{"formula": "Ag3ZrSe4", "sg": "Pc", "xc": "r²SCAN", "remark": "doubtful: it includes the strain energy of another functional's geometry", "formation energy [eV per atom]": -0.49}
{"formula": "Mn2CuGe", "sg": "P4/mmm", "case": "spins up-up-down-down", "xc": "GGA-PBEsol", "net magnetic moment [μB per atom]": 0.00}
{"formula": "In₄AlP₄As", "sg": "R3m, #160", "xc": "SG4", "calculated smallest direct gap [eV]": 0.526}
{"formula": "VAsO₅", "sg": "P4/nmm, #129", "xc": "DD-RSH-CAM", "calculated smallest direct gap [eV]": 5.450, "median energy of the optical transitions [eV]": 10.26}
{"formula": "RbRuF₆", "sg": "R3̄m, #166", "xc": "MS-B86bl", "formation energy [eV per atom]": -2.03}
{"formula": "NiPdGe₂", "sg": "P2₁/m, #11", "xc": "GGA-PBEsol", "formation energy [eV per atom]": -0.34}
{"formula": "NbW₂Se₂Te₄", "sg": "P3m1, #156", "xc": "DFT-LDA", "remark": "doubtful: it includes the strain energy of another functional's geometry", "formation energy [eV per atom]": -0.35}
{"formula": "Nb8Fe", "sg": "I4/mmm", "xc": "DFT-LDA", "density of states within about 0.2 eV of the Fermi level [states/eV per atom]": 0.973}
{"formula": "HfTi2Cr2N5", "sg": "R3m", "xc": "HSE12", "volume [Å³ per atom]": 9.6}
{"formula": "ZrTiVN₃", "sg": "P3m1, #156", "case": "(0001) plane strained biaxially by +1.6%", "xc": "DFT-LDA", "density of states within about 0.2 eV of the Fermi level [states/eV per atom]": 0.544}
{"formula": "MgPb₃S₃Se", "sg": "R3m, #160", "case": "(0001) biaxial strain, ε_∥ = +4.5%, ε_⊥ = 0", "xc": "HSE", "onset of strong absorption (10 per μm) [eV]": 2.477, "reflectance at 589 nm [%]": 36.03, "refractive index at 589 nm": 4.000, "extinction coefficient at 589 nm": 0.124, "refractive index at 193 nm": 0.998, "extinction coefficient at 193 nm": 1.542}
{"formula": "Sr₄Rh₃P", "sg": "Pmm2, #25", "xc": "rMS-RPBEl", "calculated band gap [eV]": 0.00}